DFT results

Q: What does r²SCAN give for Y3Mg3PdCuZn in P-6?
A: The plasma energy (a) is 3.1 eV and the plasma energy (c) is 4.7 eV.

Q: What does HSE06 with spin–orbit coupling give for orthorhombic BaAg2SnS4 in No. 23?
A: The undoped Seebeck coefficient (900 K) is -139 μV/K.